- tetragonal Pd2YbSiP [I4mm, no. 107]: DFT (r2SCAN) occupied Si 3p band center relative to the Fermi level -4.14 eV, P 3p orbital occupancy per atom 3.7, occupied P 3p band center relative to the Fermi level -4.36 eV
- monoclinic UPd2Cs2Te4 [C2/m, no. 12]: r2SCAN+rVV10 occupied U 5f band center relative to the Fermi level -0.84 eV, Te 5s orbital occupancy per atom 1.7, occupied Te 5s band center relative to the Fermi level -11.23 eV, Te 5p orbital occupancy per atom 4.5, occupied Te 5p band center relative to the Fermi level -2.75 eV
- monoclinic Tl3Fr2Sb [C2/c, no. 15]: DFT (r2SCAN) occupied Sb 5p band center relative to the Fermi level -1.60 eV
- rhombohedral Bi6In12Mg [R-3m, no. 166]: r2SCAN+rVV10 occupied Bi 6p band center relative to the Fermi level -2.64 eV
- tetragonal Y3Te2S [I4/mmm, no. 139]: r2SCAN+rVV10 occupied S 3p band center relative to the Fermi level -5.53 eV
- monoclinic La6GeSb2S3 [C2/m, no. 12]: r2SCAN+rVV10 occupied S 3p band center relative to the Fermi level -4.30 eV
- tetragonal La5SbTe4 [I4/mmm, no. 139]: r2SCAN+rVV10 occupied Sb 5p band center relative to the Fermi level -2.49 eV, Te 5s orbital occupancy per atom 1.6, occupied Te 5s band center relative to the Fermi level -12.24 eV, Te 5p orbital occupancy per atom 4.4, occupied Te 5p band center relative to the Fermi level -4.00 eV
- orthorhombic MnCuLa2S5 [Cmc2_1, no. 36]: DFT (r2SCAN) occupied Mn 3d band center relative to the Fermi level -3.35 eV, S 3p orbital occupancy per atom 4.8, occupied S 3p band center relative to the Fermi level -3.07 eV
- rhombohedral Ga2Zr5C3 [R-3m, no. 166]: DFT (r2SCAN) occupied C 2p band center relative to the Fermi level -2.98 eV
- cubic SnY4Sb3 [Pm-3m, no. 221]: r2SCAN+rVV10 occupied Sb 5s band center relative to the Fermi level -8.81 eV, Sb 5p orbital occupancy per atom 3.9, occupied Sb 5p band center relative to the Fermi level -1.94 eV
- hexagonal Ni12Lu2As7 [P-6, no. 174]: DFT (r2SCAN) occupied As 4s band center relative to the Fermi level -12.73 eV, As 4p orbital occupancy per atom 3.8, occupied As 4p band center relative to the Fermi level -5.15 eV
- Hf2TaTe6 [C2/m]: r2SCAN+rVV10 occupied Te 5p band center relative to the Fermi level -3.05 eV
- tetragonal Ni2LaGeAs [P4/nmm, no. 129]: DFT (r2SCAN) occupied As 4p band center relative to the Fermi level -3.99 eV
- CeYC2Br2 [Cm]: r2SCAN+rVV10 occupied Br 4p band center relative to the Fermi level -4.26 eV
- trigonal Th2CH [P3m1, no. 156]: DFT (r2SCAN) occupied H 1s band center relative to the Fermi level -5.00 eV
- monoclinic Y5SbTe5 [C2/m, no. 12]: r2SCAN+rVV10 occupied Te 5s band center relative to the Fermi level -12.20 eV, Te 5p orbital occupancy per atom 4.6, occupied Te 5p band center relative to the Fermi level -3.81 eV